Calculated properties

1. aqueous equilibrium [MoO3Cl]⁻ + Cl⁻ + H2O + H⁺ ⇌ [MoO2Cl2(OH)(H2O)]⁻: PBE0-D3(BJ)/SMD//B3LYP-D4 with 12 explicit outer waters (remark: not checked against measurements, and ωB97M-V/SMD's mean absolute error on binding constants is 1.8 log units) log10 of the equilibrium constant at 25 °C -6.0
2. aqueous ligand substitution [MoO2(OH)2(H2O)] + C9H7NO → [MoO2(C9H6NO)(OH)(H2O)] + H2O, ligand, in any protonation state: 8-hydroxyquinolinate: PBE0-D3(BJ)/SMD//B3LYP-D4 with no outer waters (remark: not checked against measurements, and ωB97M-V/SMD's mean absolute error on binding constants is 8.1 log units) log10 of the equilibrium constant at 25 °C 5.9
3. aqueous ligand substitution [NbO(OH)3(H2O)2] + H4SiO4 → [NbO(H3SiO4)(OH)2(H2O)2] + H2O, ligand, in any protonation state: silicate: r2SCAN-D4/SMD//B3LYP-D4 with 12 explicit outer waters (remark: not checked against measurements, and ωB97M-V/SMD's mean absolute error on binding constants is 1.8 log units) log10 of the equilibrium constant at 25 °C 1.3
4. the aqueous equilibrium [Hf(OH)4(H2O)2] + HF ⇌ [HfF(OH)3(H2O)2] + H2O: DLPNO-CCSD(T)/CBS//B3LYP-D4 plus ωB97M-V/SMD solvation with no outer waters (remark: not checked against measurements, and ωB97M-V/SMD's mean absolute error on binding constants is 8.1 log units) log10 of the equilibrium constant at 25 °C 12.1
5. aqueous equilibrium [NbO(OH)4(H2O)]⁻ + C6H6O2 ⇌ [NbO(C6H4O2)(OH)2(H2O)]⁻ + 2 H2O, ligand, in any protonation state: catecholate: PBE0-D3(BJ)/SMD//B3LYP-D4 with no outer waters (remark: not checked against measurements, and ωB97M-V/SMD's mean absolute error on binding constants is 8.1 log units) log10 of the equilibrium constant at 25 °C 10.4
6. aqueous ligand substitution [B(OH)3] + HF → [BF(OH)2] + H2O: PBE0-D3(BJ)/SMD//B3LYP-D4 with no outer waters (remark: not checked against measurements, and ωB97M-V/SMD's mean absolute error on binding constants is 8.1 log units) log10 of the equilibrium constant at 25 °C 2.3
7. ligand-exchange equilibrium [TaO(OH)4(H2O)]⁻ + HF ⇌ [TaF(OH)5]⁻ + H2O in water: PBE0-D3(BJ)/SMD//B3LYP-D4 with 12 explicit outer waters (remark: not checked against measurements, and ωB97M-V/SMD's mean absolute error on binding constants is 1.8 log units) log10 of the equilibrium constant at 25 °C 6.2
8. ligand-exchange equilibrium [SiF3(OH)2]⁻ + HF ⇌ [SiF4(OH)]⁻ + H2O in water: LC-ωPBE-D3(BJ)/SMD//B3LYP-D4 with no outer waters (remark: not checked against measurements, and ωB97M-V/SMD's mean absolute error on binding constants is 8.1 log units) log10 of the equilibrium constant at 25 °C 6.7
9. aqueous ligand substitution [RuF3(OH)(H2O)2] + HF → [RuF4(H2O)2] + H2O: PBE0-D3(BJ)/SMD//B3LYP-D4 with 12 explicit outer waters (remark: not checked against measurements, and ωB97M-V/SMD's mean absolute error on binding constants is 1.8 log units) log10 of the equilibrium constant at 25 °C -1.5
10. aqueous ligand substitution [TiO(HPO4)(H2O)4] + H3PO4 → [TiO(H2PO4)2(H2O)3] + H2O, ligand, in any protonation state: phosphate: ωB97M-V/SMD//B3LYP-D4 with no outer waters (remark: not checked against measurements, and ωB97M-V/SMD's mean absolute error on binding constants is 8.1 log units) log10 of the equilibrium constant at 25 °C 9.6, standard Gibbs energy of reaction at 25 °C -55.0 kJ/mol
11. aqueous equilibrium [SiO(OH)3]⁻ + C6H5NO2 ⇌ [Si(C6H4NO2)(OH)4]⁻, ligand, in any protonation state: picolinate: ωB97M-V/SMD//B3LYP-D4 with 12 explicit outer waters (remark: not checked against measurements, and ωB97M-V/SMD's mean absolute error on binding constants is 1.8 log units) log10 of the equilibrium constant at 25 °C -1.1, standard Gibbs energy of reaction at 25 °C 6.3 kJ/mol
12. formation of [TaOCl(OH)3(H2O)]⁻ from [TaO(OH)4(H2O)]⁻, Cl⁻ and H⁺ in aqueous solution with release of H2O: r2SCAN-D4/SMD//B3LYP-D4 with 12 explicit outer waters (remark: not checked against measurements, and ωB97M-V/SMD's mean absolute error on binding constants is 1.8 log units) log10 of the equilibrium constant at 25 °C 2.9